Simulation summary

Crystal	Symmetry	Theory	Remark	Energy of mixing ΔE_mix (reference states: Ti2RuSi2 and V2RuSi2, both in space group P4/mbm) [meV atom⁻¹]
TiV3Ru2Si4	Amm2	DFT (PBEsol)	doubtful: the cell and its end members may not have kept one structure	12.07